We ran SCAN+rVV10 on the Fe_S defect (site 1 of 3) in monoclinic ZrS₃ (space group P2₁/m, No. 11) (2.78% Fe-doped) and found that its total spin moment ms of the cell is 2 Bohr magnetons and its maximum site-projected spin moment is 2.534 Bohr magnetons. We ran GGA-PBEsol on the Na_K[0] defect in tetragonal NbSmNaKO₅ (space group P4/nmm, No. 129) (supercell size: 36 atoms) and found that its total spin moment ms of the cell is 20 Bohr magnetons and its maximum site-projected spin moment is 4.993 Bohr magnetons.